Calculated properties

| crystal | space group | case | theory | remark | result |
|---|---|---|---|---|---|
| zinc-blende tin carbide | F-43m | - | PBEsol | - | computed smallest valence-to-conduction band gap at the same k-point 0.776 eV |
| PdNiSi | P3m1 | uniaxial [1-100] strain of +0.5% | optB88-vdW | doubtful: it relaxed to a cell whose proportions differ from the given one's by over 8% | atomic volume 13.6 Å3/atom |
| NbMoN2 | P-3m1 | - | PBEsol | without LO-TO splitting | maximum zone-center phonon frequency (no LO-TO splitting) 612 cm-1 |
| Mg4VN4 | P-43m | - | PET-OMat-S (machine-learned potential) | without LO-TO splitting | maximum zone-center phonon frequency (no LO-TO splitting) 591 cm-1 |
| MnFeB8 | C2/m | - | PET-OMat-S (machine-learned potential) | without LO-TO splitting | maximum zone-center phonon frequency (no LO-TO splitting) 952 cm-1 |
| hexagonal diamond silicon | P63/mmc | uniaxial [1-100] strain of -0.5% | PET-OMat-S (machine-learned potential) | - | E(ε) − E(0) 0.247 meV per atom; applied uniaxial stress (σ > 0 for tension) -0.801 GPa |
| YReSi | P4/nmm | - | RPBE | doubtful: it includes the strain energy of another functional's geometry | enthalpy of formation -0.45 eV atom⁻¹ |
| SnGe2Se3 | Cm | - | HSEsol | - | computed bandgap 0.41 eV |